Within HSE06, cobalt substituting for platinum in CaPtIn5 in P4/mmm, No. 123 (1 in 4) is found to have a ΔE_sub of 2.49 eV.
Within r²SCAN, carbon substituting for nitrogen (next to 2 Nb and 4 Zr) in Zr2TiNb2N5 in I4mm, No. 107 (1 in 25) is found to have a cell parameter a of 3.154 angstrom, a lattice parameter c of 22.34 angstrom, an average distance from the impurity site to the 6 nearest atoms of 2.210 angstrom and a ΔV_atom/V_atom of 0.348 %.